Simulation summary

amorphous SiO2 with 4.1 OH per nm², reaction C2H3O2* + H2O → AcOH + OH* at a full inhibitor layer of acetic acid (bound by AcOH + OH* → C2H3O2* + H2O; 3.4 per nm²), 1.45 nm² cell by ωB97M-V//r2SCAN+rVV10 (remark: r2SCAN+rVV10 missed its lab check on layers' densities and losses; one patch of a glass that a learned potential made; the saddle covers only part of the step; the slab has a lower form) → activation barrier from the adsorbed state 0.64 eV, apparent barrier (transition state vs. separated reactants) 0.10 eV
mono-F-terminated Si(111), one F per top-layer Si, etch step F2(g) → F (on a further Si) + F (on its neighbour Si and a further Si), with the surface's Si-Si parted (the first reaction of F2 near the Si-Si back bond of (*Si)2SiF2; once the site has reacted with 1 F2), cell area 1.15 nm² by HSE06-D3(BJ)//r2SCAN+rVV10 (remark: r2SCAN+rVV10 missed its lab check on barriers; a lower path may exist; an adsorbed atom starts beneath the surface; another bond may react more easily) → activation energy from the adsorbed state 0.37 eV, energy of the transition state relative to the isolated reactants 0.33 eV, E_a,rev 5.66 eV, effective barrier, defined as the largest rise from any state to a later state 0.37 eV